formula & system & functional & remark & total lanthanum spin population [electrons] & total oxygen spin population [electrons] & total silicon spin population [electrons] \\
\hline
hexagonal lanthanum oxide & silicon–vacancy defect pair (Si$_{\mathrm{La}}$–V$_{\mathrm{O}}$), net charge 0, electron spin 1/2, host O site with 4 bonds to La averaging 2.39 Å, symmetry close to Cs & PBEsol on HSE06 geometries & this charge is never the stable one & 0.64 & 0.35 & 0.01 \\